formula & space group & system & functional & shortest Ti–As separation, defect charge +1 [Å] & Ti displacement from the ideal lattice site, charge state +1 [Å] & shortest Ti–As separation, defect charge 0 [Å] & Ti displacement from the ideal lattice site, charge state 0 [Å] & shortest Ti–As separation, defect charge -1 [Å] & Ti displacement from the ideal lattice site, charge state -1 [Å] \\
\hline
ordered Ga$_{0.875}$Al$_{0.125}$As & F$\bar{4}$3m, no. 216 & Ti substituting for Ga (TiGa), ordered alloy, 24g, As×4 at 2.46 Å on average & DD-RSH-CAM & 2.46 & 0.07 & 2.51 & 0.06 & 2.54 & 0.01 \\
ordered In$_{0.25}$Al$_{0.75}$As & P$\bar{4}$3m, no. 215 & Ti substituting for Al (TiAl), alloy with ordered site occupancies & DFT-r2SCAN & 2.49 & 0.01 & 2.54 & 0.01 & 2.57 & 0.00 \\